DFT results

formula & symmetry & theory & result \\
\hline
NaCuMgS2 & P2/c & r2SCAN with spin–orbit coupling & SOC-induced valence-band spin splitting 0.00 meV; valence-band linear Rashba/Dresselhaus spin-splitting coefficient 0.00 eV Å; spin-orbit-induced spin splitting in the conduction band 0.00 meV; conduction band spin splitting parameter αc 0.00 eV Å \\
trigonal AgTa(AsO4)2 & P-3m1 & r2SCAN with spin–orbit coupling & SOC-induced valence-band spin splitting 0.00 meV; valence-band linear Rashba/Dresselhaus spin-splitting coefficient 0.00 eV Å; spin-orbit-induced spin splitting in the conduction band 0.00 meV; conduction band spin splitting parameter αc 0.00 eV Å \\
rhombohedral Ba3AgSbO6 & R-3c & r2SCAN with spin–orbit coupling & SOC-induced valence-band spin splitting 0.00 meV; valence-band linear Rashba/Dresselhaus spin-splitting coefficient 0.00 eV Å; spin-orbit-induced spin splitting in the conduction band 0.00 meV; conduction band spin splitting parameter αc 0.00 eV Å \\
orthorhombic Tl2CuNbS4 (thallium copper niobium sulfide) & Fddd & r2SCAN with spin–orbit coupling & SOC-induced valence-band spin splitting 0.00 meV; valence-band linear Rashba/Dresselhaus spin-splitting coefficient 0.00 eV Å; spin-orbit-induced spin splitting in the conduction band 0.00 meV; conduction band spin splitting parameter αc 0.00 eV Å \\
rhombohedral Cs3Cu3P2 (cesium copper phosphide) & R-3m & r2SCAN with spin–orbit coupling & SOC-induced valence-band spin splitting 0.00 meV; valence-band linear Rashba/Dresselhaus spin-splitting coefficient 0.00 eV Å; spin-orbit-induced spin splitting in the conduction band 0.00 meV; conduction band spin splitting parameter αc 0.00 eV Å \\
rhombohedral Ag2HfBr6 (silver hafnium bromide) & R-3 & r2SCAN with spin–orbit coupling & SOC-induced valence-band spin splitting 0.00 meV; valence-band linear Rashba/Dresselhaus spin-splitting coefficient 0.00 eV Å; spin-orbit-induced spin splitting in the conduction band 0.00 meV; conduction band spin splitting parameter αc 0.00 eV Å \\
CaBiO2I & Cmcm & r2SCAN with spin–orbit coupling & SOC-induced valence-band spin splitting 0.00 meV; valence-band linear Rashba/Dresselhaus spin-splitting coefficient 0.00 eV Å; spin-orbit-induced spin splitting in the conduction band 0.00 meV; conduction band spin splitting parameter αc 0.00 eV Å \\
triclinic C24H20CdN10O6 & P-1 & r2SCAN with spin–orbit coupling & SOC-induced valence-band spin splitting 0.00 meV; valence-band linear Rashba/Dresselhaus spin-splitting coefficient 0.00 eV Å; spin-orbit-induced spin splitting in the conduction band 0.00 meV; conduction band spin splitting parameter αc 0.00 eV Å \\
K2(N3)Br & P4/mbm & r2SCAN with spin–orbit coupling & SOC-induced valence-band spin splitting 0.00 meV; valence-band linear Rashba/Dresselhaus spin-splitting coefficient 0.00 eV Å; spin-orbit-induced spin splitting in the conduction band 0.00 meV; conduction band spin splitting parameter αc 0.00 eV Å \\
Y3GaS6 & Cmc21 & r2SCAN with spin–orbit coupling & SOC-induced valence-band spin splitting 1 meV; spin-orbit-induced spin splitting in the conduction band 0.00 meV \\
cubic Cs2AgAsI6 & Fm-3m & r2SCAN with spin–orbit coupling & SOC-induced valence-band spin splitting 0.00 meV; valence-band linear Rashba/Dresselhaus spin-splitting coefficient 0.00 eV Å; spin-orbit-induced spin splitting in the conduction band 0.00 meV; conduction band spin splitting parameter αc 0.00 eV Å \\
tetragonal TlReO2F4 & P-42_1m & r2SCAN with spin–orbit coupling & SOC-induced valence-band spin splitting 5 meV; spin-orbit-induced spin splitting in the conduction band 47 meV \\